Calculated properties

| Compound | Space group | System | Theory | Remark | Formation energy [eV atom⁻¹] | expt. |
|---|---|---|---|---|---|---|
| Fe6Pt5Ni | Immm | - | GGA-PBEsol | - | -0.17 | - |
| Sc2NiAl3 | R-3m | - | r²SCAN | - | -0.61 | - |
| HgIn4As4S | R3m, No. 160 | - | r²SCAN | - | -0.37 | - |
| V3MoCo3Al | P-6m2 | - | PET-OMat-S (machine-learned potential) | - | 0.01 | - |
| MgHg2Zn2Se5 | R3m | - | r²SCAN+rVV10 | - | -0.68 | - |
| Cu2CdGeSe2Te2 | Fmm2, No. 42 | - | HSE | doubtful: it includes the strain energy of another functional's geometry | -0.37 | - |
| zinc-blende ZnSe | F-43m | started as R3m | RPA@r²SCAN | - | -0.90 | formation enthalpy -163 kJ/mol (stilleite) |
| SrPt2O6 | P-31m, No. 162 | - | rSCAN | doubtful: it includes the strain energy of another functional's geometry | -1.16 | - |
| IrRu6 | R-3m, No. 166 | - | r²SCAN | - | 0.08 | - |
| NbCo7 | Fm-3m | - | PET-OMat-S (machine-learned potential) | - | 0.03 | - |
| Zr2V3Cr | R-3m, No. 166 | - | HSE | doubtful: it includes the strain energy of another functional's geometry | 0.19 | - |
| BaZnGa2Ge | C2 | - | PET-OMat-S (machine-learned potential) | - | -0.37 | - |
| Ni2AgPb | P4/mmm | - | GGA-PBEsol | - | 0.20 | - |
| Y2SnTe4 | P-1, No. 2 | P-1 atomic arrangement | GGA-PBEsol | - | -1.05 | - |
| CrPt6Au | P4/mmm, No. 123 | moments aligned ferromagnetically | mBEEF | doubtful: it includes the strain energy of another functional's geometry | -0.15 | - |
| BaAgCuBi2 | P4/nmm, No. 129 | - | GGA-PBEsol | - | -0.40 | - |